We ran DD-PBE0 on HSE06 geometries on Cd on Si's site in diamond cubic Si (space group Fd-3m) (charge +1, spin 3/2, about Td symmetry, nucleus: Si with 4 Si at 2.33 to 2.36 Å, 3.89 Å from the atom with the most spin, mean of 12 alike) (remark: the isotropic part lacks core polarization) and found that its ²⁹Si Fermi contact term is 0.77 MHz and its axial spin-dipolar term b of the ²⁹Si A-tensor (A∥ = a_iso + 2b) is -1.14 MHz.
We ran r2SCAN on an H atom (neighbours Zn at 1.63 Å (which has 3 O), Zn at 1.71 Å (3 O); nearest O at 2.60 and 2.69 Å) at interstitial H (charge -1; as H on metal; nearest metals Zn at 1.6 Å, Zn at 1.7 Å, Zn at 2.5 Å, Zn at 2.9 Å and Zn at 3.1 Å) in low-density amorphous InGaZnO₄ (5.53 g/cm³) (remark: such values missed their lab check, which had only other elements; a learned potential made the glass; usually not the lowest form at this charge; includes a lasting rearrangement of the glass) and found that its C_Q(²H) is 0.053 MHz and its quadrupolar asymmetry parameter ηQ is 0.72.